Calculated properties

Task: estimate the HSE06 on r2SCAN geometries result for an O atom (bonded to 1 Ga and 3 Zn; 3.66 Å from the defect) at interstitial H (charge +1; as a hydroxyl; nearest metals Ga at 2.5 Å, Zn at 2.6 Å, Ga at 2.8 Å, Ga at 3.4 Å and Zn at 3.5 Å) in amorphous oxide of Ga and Zn in the atomic ratio 5:1 (remark: such values missed their lab check; a learned potential made the glass; includes a lasting rearrangement of the glass).
Answer: quadrupole coupling C_Q of ¹⁷O 3.91 MHz